Simulation summary

Formula & Symmetry & Functional & Result \\
\hline
Al6PtCo & P-6m2, No. 187 & PET-OMat-S (machine-learned potential) & second-order elastic constant C11 166.6 GPa; second-order elastic constant C12 174.0 GPa; second-order elastic constant C13 55.06 GPa; second-order elastic constant C33 236.4 GPa; second-order elastic constant C44 29.73 GPa \\
Cd2Hg2BeTe5 & R3m, No. 160 & PET-OMAD-S (machine-learned potential) & average volume per atom 31.9 Å3/atom \\
Ag2FeSiO4 & Pc & r²SCAN & magnetization M 0.52 Bohr magnetons per atom \\
Au4AgIn2Sn & Pmm2 & LDA & electronic density of states near the Fermi level (within about 0.2 eV) 0.330 states/eV per atom \\